First-principles data

Compound  System  Theory  Ca-Br distance (center to ligand) [Å]  Br-Ca-Br angle [degrees]
gaseous CaBr2  name: calcium dibromide  ωB97X-D3(BJ)  2.598  180
gaseous CaBr2⁺  doublet, cation of: calcium dibromide  ωB97X-D3(BJ)  2.618  67